First-principles data

isolated slab with 8 metal-atom layers built from bulk ferroelectric Pca21 HfO2 in the (010) orientation, bare slab, in-plane cell relaxed, areas taken before relaxation, polar axis [001] by one-shot HSE06 on r2SCAN+rVV10 orbitals and geometries (remark: this method missed its lab check; the k-mesh can miss a band edge) -> IE from the bulk valence band edge (two-face mean) 8.63 eV
gaseous In(CH2SiMe3)Cl2⁺, doublet, cation of: dichloro(trimethylsilylmethyl)indium by ωB97X-D3(BJ) -> centre-to-ligand In–C distance 2.333 Å, centre-to-ligand In–Cl distance 2.252 Å, smallest C–In–Cl bond angle 106 deg, widest C–In–Cl angle 107 deg, Cl-In-Cl bond angle 142 deg
the gas-phase reaction P(iPr)3 → PH(iPr)2 + propene by PBE0-D3(BJ) (remark: not checked against measurements) -> ΔH‡ (298 K), one step 280.2 kJ mol⁻¹, one-step activation entropy at 298 K and 1 bar 4 J/(mol K)
amorphous In-Ga-Zn oxide (In:Ga:Zn = 10:1:1), O atom (bonded to 4 In; 2.77 Å from the defect) at an O vacancy holding one H (charge -1; as H on metal; the missing O was bonded to 3 In; nearest metals Ga at 1.6 Å, In at 2.1 Å, In at 2.1 Å, In at 2.2 Å and In at 3.9 Å) by r2SCAN (remark: not checked against measurements; a learned potential made the glass; it may ionize in a larger cell; metals trap two of the electrons, and in HSE06 such forms are almost never as stable as charge +1; without the cell's charged background, about 0.2 eV higher per unit of positive charge; with the core hole its sign may differ) -> O 1s XPS binding energy shift (initial-state approximation) referenced to the mean of all O sites in the defect-free film 0.07 eV, change in the atom's initial-state O 1s binding energy on introducing the defect -0.19 eV
amorphous phase of In-Ga-Zn-O with 3:1:2 cation stoichiometry, O atom (neighbours Zn at 1.98 Å (which has 4 O), Zn at 1.99 Å (4 O), In at 2.12 Å (5 O), In at 2.20 Å (4 O); 2.84 Å from the defect) at an O vacancy (charge +1; the missing O was bonded to 4 In; nearest metals In at 1.9 Å, In at 2.2 Å, In at 2.3 Å, In at 2.4 Å and Ga at 3.4 Å) by r2SCAN (remark: not checked against measurements; a learned potential made the glass; it may ionize in a larger cell) -> isotropic ¹⁷O hyperfine constant a_iso -91.0 MHz, ¹⁷O hyperfine principal value (smallest in magnitude) -74.0 MHz, ¹⁷O hyperfine principal value (intermediate in magnitude) -74.0 MHz, ¹⁷O hyperfine coupling Azz (largest-magnitude principal value) -124 MHz
amorphous phase of In-Ga-Zn-O with 1:1:2 cation stoichiometry, Zn atom (neighbours O at 1.90, 1.96 and 2.00 Å; nearest metal Zn at 2.56 Å; 1.77 Å from the defect) with the most spin in its sphere at an O vacancy (charge +1; the missing O was bonded to 1 In, 1 Ga and 2 Zn; nearest metals Zn at 1.8 Å, Zn at 2.1 Å, In at 2.1 Å, Ga at 2.4 Å and Zn at 3.5 Å) by LAK on r2SCAN geometries (remark: not checked against measurements; a learned potential made the glass; it may ionize in a larger cell; the isotropic part lacks core polarization; this form is never the stable one in HSE06) -> contact hyperfine coupling to the Zn-67 nucleus 206 MHz, ⁶⁷Zn HFC tensor principal value of least magnitude 193 MHz, ⁶⁷Zn hyperfine coupling Ayy (intermediate-magnitude principal value) 199 MHz, principal ⁶⁷Zn hyperfine coupling constant of largest magnitude 227 MHz
amorphous phase of In-Ga-Zn-O with 2:1:1 cation stoichiometry, In atom (neighbours O at 2.06, 2.09, 2.11 and 2.32 Å; nearest metal Ga at 3.13 Å; 1.92 Å from the defect) with the most spin in its sphere at an O vacancy (charge +1; the missing O was bonded to 4 In; nearest metals In at 1.9 Å, In at 2.3 Å, In at 2.5 Å, In at 2.7 Å and In at 3.6 Å) by LAK on r2SCAN geometries (remark: not checked against measurements; a learned potential made the glass; the isotropic part lacks core polarization; this form is never the stable one in HSE06) -> A_iso(¹¹⁵In) 2352 MHz, principal hyperfine parameter Aii of ¹¹⁵In (smallest in magnitude) 2267 MHz, ¹¹⁵In HFCC (intermediate-magnitude principal component) 2270 MHz, A_max(¹¹⁵In) (hyperfine principal value of largest magnitude) 2519 MHz
an isolated pair of neutral Sc and Kr atoms, lowest electronic state found, positive if the Kr end is positive by scalar-relativistic r2SCAN -> dipole moment at a separation of 0.6 Å 1.41 D, dipole moment at a separation of 0.7 Å 1.96 D, dipole moment at a separation of 0.8 Å 0.26 D, dipole moment at a separation of 0.9 Å 1.18 D, dipole moment at a separation of 1 Å 0.61 D, dipole moment at a separation of 1.1 Å 0.87 D
amorphous SiO2 with 4.1×10¹⁴ OH/cm², N,N-dimethylaniline adsorbed, cell footprint 1.45 nm², gas pressure set to 10 Pa by transition-state theory on optB88-vdW//r2SCAN+rVV10 (remark: not checked against measurements; one patch of a glass that a learned potential made; the slab has a lower form) -> log10 of the equilibrium fractional coverage by the intact molecule at 250 °C, ignoring reactions -1.7
atomic O adsorbed on Si-terminated CoSi2(111) by r2SCAN+rVV10//rev-vdW-DF2 (remark: the same calculation in rev-vdW-DF2 missed its lab check) -> formation energy (reference species: H2O(g), H2(g)) -0.13 eV
wet-etch step in which aqueous HCl breaks the Al-N bond of [Al(OH)3-NH2]⁻ (model cluster for AlN at high pH), via initial addition of the incoming ligand to the metal, 1 M etchant as a preformed complex, 3 added explicit waters by DLPNO-CCSD(T)/CBS//B3LYP-D4 plus ωB97M-V/SMD solvation (remark: this method missed its lab check; includes the metal's uptake of water; the metal may hold too few waters) -> ΔG of the reactant complex vs. separated reactants (25 °C) -114.0 kJ mol⁻¹, activation free energy from the separated reactants to the first transition state (Al–Cl bond formation) at 25 °C -100.1 kJ mol⁻¹, relative free energy of the pre-cleavage intermediate carrying a new non-aqua ligand on the metal (25 °C, sum of isolated reactants set to zero) -110.8 kJ mol⁻¹, Gibbs free energy of TS2 (Al–N bond cleavage) relative to the separated reactants at 25 °C -74.0 kJ mol⁻¹, Gibbs energy ΔG of the post-reactive complex relative to the reactants at infinite separation (25 °C) -93.2 kJ mol⁻¹
Ru(0001) fully covered with fcc-site H, reacted atomic F (turned into HF (with H from the slab, with no bond to the surface)), areal coverage of 0.99 per square nanometer by r2SCAN on r2SCAN+rVV10 geometries (remark: other products may be lower) -> Φ (with adsorbate) 5.67 eV
β-Ga2O3 twin boundary with twin plane (112) by r2SCAN -> distance from the center of the largest interstitial hole to the nearest nucleus 2.30 Å
symmetrical tilt grain boundary (11-25)[1-100] in hcp osmium by r2SCAN (remark: not checked against measurements) -> separation energy 5.58 J/m2
4H-SiC, nickel at an interstitial site, 4H polytype, charge +1, spin 1/2, about Cs symmetry, nucleus: Si with 4 C at 1.85 to 2.06 Å and 1 Ni at 2.22 Å, 2.22 Å from the atom with the most spin, mean of 2 alike by HSE06 -> spin-up minus spin-down electron count in the atom's Voronoi cell 0.000 electrons, s-orbital spin population in the atom's PAW sphere -0.002 electrons, PAW-sphere p spin population of the atom -0.003 electrons, atomic d spin population ρd (PAW sphere) 0.004 electrons
Si(OH)3–OSiH3 + H2O (aqueous Si–O cleavage, SiO2 cluster model), no further explicit waters, etchant at 1 mol/L, an alternative to the lowest path found, direct path with no adduct by ωB97M-V/C-PCM//B3LYP-D4 (remark: this method missed its lab check) -> ΔG‡ at 25 °C (maximum rise in G from the reactants or any prior minimum) 146.4 kJ mol⁻¹
amorphous phase of In-Ga-Zn-O with 3:1:1 cation stoichiometry, In atom (neighbours O at 2.03, 2.03, 2.14, 2.23 and 2.23 Å; nearest metal Ga at 3.05 Å; 2.49 Å from the defect) at an O vacancy (charge +2; the missing O was bonded to 2 In and 2 Zn; nearest metals Zn at 2.2 Å, In at 2.4 Å, In at 2.5 Å, Zn at 2.7 Å and Ga at 3.4 Å) by HSE06 on r2SCAN geometries (remark: such values missed their lab check, which had only other elements; a learned potential made the glass) -> ¹¹⁵In C_Q -326 MHz, EFG asymmetry parameter η 0.24
AlAu (space group P21/m), off-center substitutional O at the Au site, the 2e Au site whose nearest neighbor is Al at 2.59 Å, cell with β = 92° by PBEsol + defect scattering theory (remark: not checked against measurements) -> orientationally averaged specific residual resistivity (dilute limit) 18.4 μΩ cm per at.%
bare C54-TiSi2(001), surface Ti atom (bonded to H and 8 Si, and to C and Co of the adsorbate; level with the adsorbate-free surface's top heavy atom) beside intact adsorbed CoCp2, coverage 0.64 per nm² by r2SCAN ΔSCF on r2SCAN+rVV10 geometries (remark: its lab check passed, but had no case like this; the thin slab distorts; the surface is metastable, as it has a lower form; partly dissociated, with a bond stretched by over 18%; its calibration, in a metal, may not carry over) -> titanium 2p3/2 electron binding energy below the Fermi level after calibration against a single experimental peak 453.91 eV
CF3C(O)O adsorbed on the Rh (111) facet by rev-vdW-DF2 (remark: this method missed its lab check) -> E_f (vs. H2O(g), CH4(g), HF(g), H2(g)) 3.74 eV
amorphous Al2O3 capped with amorphous ZrO2, O vacancy (charge +1; spin moment 1 μB; 1.7 Å into the amorphous ZrO2 from the interface; nearest its centre are O at 1.4 Å, Al at 1.6 Å and O at 1.7 Å) in a stack by PBEsol on HSE06 geometries (remark: atoms' shifts narrowly missed their lab check; one small model of the interface; includes a wider rearrangement of the stack; the carrier is trapped on other atoms nearby) -> defect-induced O 1s BE shift in the initial-state approximation (one atom, 1.4 Å from the defect center) 0.19 eV, defect-induced Al 2p BE shift in the initial-state approximation (one atom, 1.6 Å from the defect center) -0.08 eV, defect-induced O 1s BE shift in the initial-state approximation (one atom, 1.7 Å from the defect center) -0.05 eV, defect-induced Zr 3d BE shift in the initial-state approximation (one atom, 2.4 Å from the defect center) -0.06 eV, defect-induced O 1s BE shift in the initial-state approximation (one atom, 2.6 Å from the defect center) 0.07 eV, defect-induced O 1s BE shift in the initial-state approximation (one atom, 2.8 Å from the defect center) 0.28 eV
aqueous half-reaction [Cu(CO3)(H2O)4] + e⁻ ⇌ [Cu(CO3)(H2O)]⁻ + 3 H2O, ligand, in any protonation state: carbonate by ωB97M-V/SMD//B3LYP-D4 with 12 explicit outer waters (remark: the method's mean absolute error on like measurements is 0.19 V) -> E⁰ vs. standard hydrogen electrode -0.11 V
a-InGaZnO4 obtained at a quenching rate of 270 K ps⁻¹, O atom (neighbours Zn at 1.92 Å (which has 4 O), In at 2.07 Å (5 O), In at 2.20 Å (6 O)), sample 1, generated by quenching, no defect introduced, smeared by 1 eV, energy axis anchored to the peak position measured for ZnO by LAK with a full core hole on r2SCAN geometries (remark: such values missed their lab check; a learned potential made the glass) -> O K-edge onset energy (σ = 0.25 Mb) 531.25 eV, O K-edge XAS centroid (528–548 eV) 538.34 eV, energy position of peak 1 of 2 in the O K-edge X-ray absorption near-edge structure 533.1 eV, position of the 2nd of 2 oxygen K-edge absorption peaks 537.7 eV
amorphous phase of In-Ga-Zn-O with 2:1:2 cation stoichiometry, In atom (bonded to 6 O; 3.87 Å from the defect) at interstitial H (charge -1; as H on metal; nearest metals Zn at 1.6 Å, In at 2.0 Å, Zn at 2.8 Å, Zn at 3.5 Å and Zn at 3.6 Å) by r2SCAN (remark: such values missed their lab check, which had only other elements; a learned potential made the glass; usually not the lowest form at this charge) -> ¹¹⁵In C_Q -124 MHz, EFG asymmetry parameter η 0.46